Calculated properties

We ran PBEsol ΔSCF on r²SCAN+rVV10 geometries on an O atom (in C4H10InO3; bonded to 2 O) of the adsorbed product of the step O-InEt2* + O3 → O-InEt(OOOEt)* (earlier: InEt3 binds at O-H and loses Et as C2H6) on α-cristobalite SiO2(101) with 4.9 single silanols per nm² (coverage 0.61 per nm²) (remark: its lab check passed, but had no case like this; the product may have lower forms) and found that its O 1s BE (vs. E_vac of the adsorbate-free surface, one-point calibration to experiment) is 540.35 eV and its O 1s relative binding energy (substrate line set to zero) is 2.41 eV.
We ran PBEsol ΔSCF on r²SCAN+rVV10 geometries on a surface O atom (bonded to H and 2 Al, and to Fe of the adsorbate; donating 2 H bonds to O; 0.1 Å above the adsorbate-free surface's top heavy atom) beside the adsorbed product of the step Fe(CO)5 → Fe(CO)4* + CO on (0001)-oriented α-Al2O3 with its surface hydroxylated to 15.3 bridging OH per nm² (adsorbed at a surface density of 0.73 × 10¹⁴ per cm²) (remark: its lab check passed, but had no case like this; the product may have lower forms; less sure, as electrons probably drifted into a level that the hole pulls down) and found that its O 1s BE (vs. E_vac of the adsorbate-free surface, one-point calibration to experiment) is 535.93 eV and its O 1s relative binding energy (substrate line set to zero) is 1.59 eV.
We ran r²SCAN ΔSCF on r²SCAN+rVV10 geometries on a surface O atom (bonded to H and 3 Hf; donating an H bond to Cl; 2.5 Å below the adsorbate-free surface's top heavy atom) beside intact adsorbed SiMeCl3 on HfO2 (amorphous, 6.7 surface OH per nm²) (adsorbed at a surface density of 0.84 × 10¹⁴ per cm²) (remark: its lab check passed, but had no case like this; one small patch, and a learned potential made the glass; at best metastable, as a reacted form is lower; a bond of the surface opens) and found that its O 1s BE (vs. E_vac of the adsorbate-free surface, one-point calibration to experiment) is 536.76 eV, its O 1s relative binding energy (substrate line set to zero) is 2.41 eV, its initial-state contribution to the O 1s core-level shift relative to the substrate peak is 1.59 eV and its final-state term of ΔE_B(O 1s) relative to the substrate peak is 0.82 eV.
When a surface O atom (bonded to 3 Zr, and to B of the adsorbate; 0.9 Å below the adsorbate-free surface's top heavy atom) beside intact adsorbed BF3 on hydroxylated m-ZrO2(-111) slab with 4.5 bridge-bonded OH per nm² of surface (adsorbed at a surface density of 0.75 × 10¹⁴ per cm²) is calculated with PBEsol ΔSCF on r²SCAN+rVV10 geometries (remark: its lab check passed, but had no case like this; a bond of the surface opens), the O 1s BE (vs. E_vac of the adsorbate-free surface, one-point calibration to experiment) is 536.15 eV and the O 1s relative binding energy (substrate line set to zero) is 1.32 eV.
We ran PBEsol ΔSCF on r²SCAN+rVV10 geometries on an O atom (bonded to H and P; donating an H bond to O; O-P 1.57 Å) of intact adsorbed BuPO3H2 on hydroxylated anatase TiO2(001), with 4.7 terminal OH per nm² (coverage 0.78 per nm²) (remark: its lab check passed, but had no case like this; the real surface's full reconstruction is left out) and found that its O 1s BE (vs. E_vac of the adsorbate-free surface, one-point calibration to experiment) is 538.39 eV and its O 1s relative binding energy (substrate line set to zero) is 2.71 eV.
When an O atom (bonded to C; 4.7 Å above the adsorbate-free surface's top heavy atom) of intact adsorbed Mo(CO)6 on (0001)-oriented wurtzite-phase ZnO, surface-hydroxylated to 5.6 bridging OH groups/nm² (adsorbed at a surface density of 0.92 × 10¹⁴ per cm²) is calculated with r²SCAN ΔSCF on r²SCAN+rVV10 geometries (remark: its lab check passed, but had no case like this; the slab has an unscreened polarization field; the slab's own field lowers the top's lines by roughly 0.2 eV against the substrate's; a bond of the surface opens), the O 1s BE (vs. E_vac of the adsorbate-free surface, one-point calibration to experiment) is 535.78 eV, the O 1s relative binding energy (substrate line set to zero) is 2.50 eV and the initial-state contribution to the O 1s core-level shift relative to the substrate peak is 1.80 eV.
We ran HSE06 ΔSCF on r²SCAN+rVV10 geometries on a surface O atom (bonded to H and 2 La, and to C of the adsorbate; 0.3 Å above the adsorbate-free surface's top heavy atom) beside intact adsorbed acetic acid on hydroxyl-covered hexagonal La2O3(0001) bearing 10.0 OH groups per square nanometer (adsorbed at a surface density of 0.83 × 10¹⁴ per cm²) (remark: its lab check passed, but had no case like this; one of several forms of this termination; the surface is metastable, as it has a lower form; at best metastable, as a reacted form is lower; a bond of the surface opens; a little less sure, as it converged slowly) and found that its O 1s BE (vs. E_vac of the adsorbate-free surface, one-point calibration to experiment) is 536.11 eV.
When a surface O atom (bonded to 3 In, and to In of the adsorbate; 0.4 Å below the adsorbate-free surface's top heavy atom) beside the adsorbed product of the step O-InMe2* + H2O → O-InMe(OH)* + CH4 (earlier: InMe3 binds at O-H and loses Me as CH4) on (111) facet of In2O3 in the bixbyite structure, hydroxylated to 3.4 bridging OH per nm² (adsorbed at a surface density of 0.56 × 10¹⁴ per cm²) is calculated with r²SCAN ΔSCF on r²SCAN+rVV10 geometries (remark: its lab check passed, but had no case like this; the product may have lower forms), the O 1s BE (vs. E_vac of the adsorbate-free surface, one-point calibration to experiment) is 534.23 eV, the O 1s relative binding energy (substrate line set to zero) is 0.36 eV, the initial-state contribution to the O 1s core-level shift relative to the substrate peak is 0.20 eV and the final-state term of ΔE_B(O 1s) relative to the substrate peak is 0.16 eV.
When a surface O atom (bonded to H and 3 Cu; donating an H bond to O; 0.2 Å below the adsorbate-free surface's top heavy atom) beside reacted CF3COOH (split into C2F3O2 (on Cu) and H (on O)) on bare (111) face of Cu2O (adsorbed at a surface density of 0.81 × 10¹⁴ per cm²) is calculated with PBEsol ΔSCF on r²SCAN+rVV10 geometries (remark: its lab check passed, but had no case like this; another termination may be more stable; the surface is metastable, as it has a lower form; includes a rearrangement of the slab; other products may be lower), the O 1s BE (vs. E_vac of the adsorbate-free surface, one-point calibration to experiment) is 537.22 eV and the O 1s relative binding energy (substrate line set to zero) is 1.21 eV.
We ran r²SCAN ΔSCF on r²SCAN+rVV10 geometries on a surface O atom (bonded to H and Ga, and to Hf of the adsorbate; donating an H bond to O; level with the adsorbate-free surface's top heavy atom) beside reacted Hf(NMe2)4 (split into C6H18HfN3 (on O) and C2H7N (with H from the slab, with no bond to the surface)) on GaN(10-10) surface with every topmost Ga capped by one OH and every topmost N by one H (adsorbed at a surface density of 1.01 × 10¹⁴ per cm²) (remark: its lab check passed, but had no case like this; other products may be lower) and found that its O 1s BE (vs. E_vac of the adsorbate-free surface, one-point calibration to experiment) is 536.59 eV.
When an O atom (in C4H10GaO3; bonded to 2 O; accepting an H bond from O) of the adsorbed product of the step O-GaEt2* + O3 → O-GaEt(CH2CH2-OOOH)* (earlier: GaEt3 binds at O-H and loses Et as C2H6) on hydroxylated β-Ga2O3(010), with 5.8 terminal OH and 5.8 bridging OH per nm² (coverage 0.73 per nm²) is calculated with r²SCAN ΔSCF on r²SCAN+rVV10 geometries (remark: its lab check passed, but had no case like this; the product may have lower forms; less sure, as electrons probably drifted into a level that the hole pulls down), the O 1s BE (vs. E_vac of the adsorbate-free surface, one-point calibration to experiment) is 540.01 eV, the O 1s relative binding energy (substrate line set to zero) is 4.27 eV and the final-state term of ΔE_B(O 1s) relative to the substrate peak is 0.59 eV.
We ran HSE06 ΔSCF on r²SCAN+rVV10 geometries on a surface O atom (bonded to Ga and In, and to Sn of the adsorbate; 1.2 Å below the adsorbate-free surface's top heavy atom) beside the adsorbed product of the step O-SnMe3* + H2O → O-SnMe2(OH)* + CH4 (earlier: SnMe4 binds at O-H and loses Me as CH4) on amorphous InGaZnO4 with 6.9 OH per nm² (coverage 0.86 per nm²) (remark: its lab check passed, but had no case like this; one small patch, and a learned potential made the glass; the surface is metastable, as it has a lower form; the product may have lower forms) and found that its O 1s BE (vs. E_vac of the adsorbate-free surface, one-point calibration to experiment) is 535.89 eV and its O 1s relative binding energy (substrate line set to zero) is 1.36 eV.